First-principles data

According to optB88-vdW//rev-vdW-DF2, Rh(acac)(cod) adsorbed on Rh(211) precovered with 7.9 NH per nm² (1.78 nm² cell, acac: acetylacetonate, cod: 1,5-cyclooctadiene) (remark: the same calculation in rev-vdW-DF2 missed its lab check on clean surfaces; it binds differently on the clean surface) has a change in E_ads with respect to the pristine surface (positive = less strongly bound) of 1.82 eV.
According to r²SCAN+rVV10//rev-vdW-DF2, atomic O adsorbed on Mo(321) precovered with 1.2 PhEt per nm² (1.67 nm² cell, PhEt: ethylbenzene) (remark: the same calculation in rev-vdW-DF2 missed its lab check on clean surfaces; the clean surface's cell may differ in width) has a change in E_ads with respect to the pristine surface (positive = less strongly bound) of -0.06 eV.
According to RPBE//rev-vdW-DF2, H2O2 on the Ir(111) surface at a hexafluoroacetylacetonate precoverage of 1.9 nm⁻² (1.61 nm² cell, hfac: hexafluoroacetylacetonate) (remark: the same calculation in rev-vdW-DF2 missed its lab check on clean surfaces; an adsorbed state may be short-lived; the clean surface's cell may differ in width) has a change in E_ads with respect to the pristine surface (positive = less strongly bound) of 0.35 eV.
At the optB88-vdW//rev-vdW-DF2 level, CH3CH2OH on the Ru(0001) surface at a hexafluoroacetylacetonate precoverage of 1.3 nm⁻² (1.59 nm² cell, hfac: hexafluoroacetylacetonate) (remark: the same calculation in rev-vdW-DF2 missed its lab check on clean surfaces; the clean surface's cell may differ in width) shows a change in E_ads with respect to the pristine surface (positive = less strongly bound) of -0.58 eV.
According to optB88-vdW//rev-vdW-DF2, Si3H8 adsorbed on the CH3-precovered Si-terminated NbSi2(10-12) surface (7.8 CH3/nm²) (periodic surface cell of 1.53 square nanometres) (remark: the same calculation in rev-vdW-DF2 missed its lab check on clean surfaces; the surface itself rearranges; it may split as it lands; an adsorbed state may be short-lived; may include a further rebuilding of the surface; it binds differently on the clean surface) has a change in E_ads with respect to the pristine surface (positive = less strongly bound) of 0.55 eV.
According to r²SCAN+rVV10//rev-vdW-DF2, Ni(iPr-dad)2 adsorbed on Ni/Si-terminated NiSi(111) precovered with 3.9 CH3 per nm² (1.54 nm² cell, iPr-dad: 1,4-diisopropyl-1,4-diazabutadiene) (remark: the same calculation in rev-vdW-DF2 missed its lab check on clean surfaces; it binds differently on the clean surface) has a change in E_ads with respect to the pristine surface (positive = less strongly bound) of 1.15 eV.
At the rev-vdW-DF2 level, Ni(CH2CHCH2)2 at Ni-terminated Ni2Si(100) (δ phase, b < a < c axis convention) precovered by 2.9 N(CH3)2 per nm² (periodic surface cell of 1.05 square nanometres) (remark: this method missed its lab check on clean surfaces; the layer rearranges into a higher form than its reference, and a lower one may exist; an adsorbed state may be short-lived; it binds differently on the clean surface) shows a change in E_ads with respect to the pristine surface (positive = less strongly bound) of 1.57 eV.
According to RPBE//rev-vdW-DF2, Co(iPr-amd)2 adsorbed on Si-terminated CoSi2(111) precovered with 0.7 iPr-amd per nm² (1.49 nm² cell, iPr-amd: N,N'-diisopropylacetamidinate) (remark: the same calculation in rev-vdW-DF2 missed its lab check on clean surfaces; may be bound too weakly, as this method favours another spin; it binds differently on the clean surface) has a change in E_ads with respect to the pristine surface (positive = less strongly bound) of 2.02 eV.
At the r²SCAN+rVV10//rev-vdW-DF2 level, the SiH3N(CH3)2 adsorbate on the CoSi(100) slab with mixed Co–Si termination and a pre-existing adlayer of 4.3 PF3 units per nm² (periodic surface cell of 1.17 square nanometres) (remark: the same calculation in rev-vdW-DF2 missed its lab check on clean surfaces; an adsorbed state may be short-lived; it may split as it lands; the slab's lower magnetic state isn't used) shows a change in E_ads with respect to the pristine surface (positive = less strongly bound) of 0.94 eV.